DFT results

We ran optB88-vdW on SnSSe in P2/m, #10 and found that its ΔH_f is -0.36 eV atom⁻¹.

We ran SevenNet-l3i5 (machine-learned potential) on MgZn₂Se₃ in P3m1, #156 and found that its ΔH_f is -0.88 eV atom⁻¹.

When ScNbSe₂Te₂ in P-6m2, #187 is calculated with rev-vdW-DF2, the ΔH_f is -0.78 eV atom⁻¹.

We ran GGA-PBEsol on Ni₂PCl in P3m1, #156 and found that its ΔH_f is -0.18 eV atom⁻¹.

We ran SevenNet-l3i5 (machine-learned potential) on rhombohedral Ba₂BiTaO₆ and found that its ΔH_f is -2.54 eV atom⁻¹.

When MgPbS₂ in P4/mmm, #123 is calculated with r²SCAN (remark: doubtful: it includes the strain energy of another functional's geometry), the ΔH_f is -1.00 eV atom⁻¹.

We ran GGA-PBEsol on HfZrTaNbS8 in P2/m (remark: doubtful: it includes the strain energy of another functional's geometry) and found that its ΔH_f is -1.32 eV atom⁻¹.

We ran SevenNet-l3i5+D3(BJ) (machine-learned potential) on beta-SiC and found that its ΔH_f is -0.32 eV atom⁻¹. Experimentally, SiC (F-43m) has a formation enthalpy of -65.3 kJ/mol (β, cubic, 298 K).

We ran MS2 on MnZnC2O6 in R-3 (remark: doubtful: it includes the strain energy of another functional's geometry) and found that its ΔH_f is -1.43 eV atom⁻¹.

When SmCo₉Ge₄ in I4/mcm, #140 is calculated with GGA-PBE, the ΔH_f is -0.26 eV atom⁻¹.

We ran SevenNet-l3i5 (machine-learned potential) on CaSnHf₂O₆ in Amm2, #38 and found that its ΔH_f is -2.93 eV atom⁻¹.

When ordered Ta₀.₂₅Nb₀.₇₅N in Pmm2, #25 is calculated with GGA-PBEsol, the ΔH_f is -1.13 eV atom⁻¹.

We ran LDA on β-Sn3N4 in P63/m and found that its ΔH_f is -0.01 eV atom⁻¹.

We ran GGA-PBE on Mn₃Co₂O₅ in R-3m, #166 and found that its ΔH_f is -1.01 eV atom⁻¹.

When ReMoN2O2 in Pc is calculated with GGA-PBE, the ΔH_f is -0.75 eV atom⁻¹.

We ran LDA on In₃Al₃N₅P in P3m1, #156 (remark: doubtful: it includes the strain energy of another functional's geometry) and found that its ΔH_f is -0.68 eV atom⁻¹.

We ran GGA-PBEsol on MgCoO₂ in Cm, #8 (remark: not the ground state; doubtful: it includes the strain energy of another functional's geometry) and found that its ΔH_f is -1.63 eV atom⁻¹.

When ordered ZnS₀.₆Te₀.₄ in R3m, #160 is calculated with PBEsol+D3(BJ) (remark: doubtful: it includes the strain energy of another functional's geometry), the ΔH_f is -0.54 eV atom⁻¹.

We ran GGA-PBEsol on Ti7NbC4 in R3m (remark: doubtful: it includes the strain energy of another functional's geometry) and found that its ΔH_f is -0.69 eV atom⁻¹.

We ran MACE-MPA-0 (machine-learned potential) on ordered Hf₀.₂₅Ti₀.₂₅Zr₀.₅O₂ in I-42m, #121 and found that its ΔH_f is -3.47 eV atom⁻¹.

We ran SevenNet-0 (machine-learned potential) on InAlO₃ in I4/mcm, #140 and found that its ΔH_f is -2.12 eV atom⁻¹.

When Fe₅Co₆Pt₂Ni in P4mm, #99 is calculated with GGA-PBE (remark: doubtful: it includes the strain energy of another functional's geometry), the ΔH_f is -0.05 eV atom⁻¹.

When K₂NaNb₃O₉ in P3m1, #156 is calculated with MACE-MPA-0+D3(BJ) (machine-learned potential), the ΔH_f is -2.64 eV atom⁻¹.

We ran revTPSS on zinc-blende InSb in F-43m and found that its ΔH_f is -0.03 eV atom⁻¹. When it is measured, the formation enthalpy is -30.5 kJ/mol (cubic, 298 K).

We ran PET-OMat-S (machine-learned potential) on ordered In₀.₄Al₀.₆Bi in R3m, #160 and found that its ΔH_f is 0.09 eV atom⁻¹.

We ran GGA-PBEsol on MoRu₂Ni in P-6m2, #187 and found that its ΔH_f is 0.13 eV atom⁻¹.

We ran vdW-DF-C09 on Sr₂ZrPbO₆ in Pmm2, #25 (remark: doubtful: it includes the strain energy of another functional's geometry) and found that its ΔH_f is -2.72 eV atom⁻¹.

When Re3SSe4Te in Cm is calculated with PET-OMAD-S (machine-learned potential) (remark: doubtful: it includes the strain energy of another functional's geometry), the ΔH_f is -0.14 eV atom⁻¹.

When Li₂GeWO₆ in P4/m, #83 is calculated with GGA-PBE (remark: doubtful: it includes the strain energy of another functional's geometry), the ΔH_f is -1.93 eV atom⁻¹.

When AuBiS2 in P3m1 is calculated with SCAN (remark: doubtful: it includes the strain energy of another functional's geometry), the ΔH_f is 0.06 eV atom⁻¹.

We ran MACE-MPA-0 (machine-learned potential) on TaSnS₂Se₂ in C2/m, #12 (remark: doubtful: it includes the strain energy of another functional's geometry) and found that its ΔH_f is -0.62 eV atom⁻¹.

When NaLaZr₂O₆ in I-42m, #121 is calculated with GGA-PBE, the ΔH_f is -3.16 eV atom⁻¹.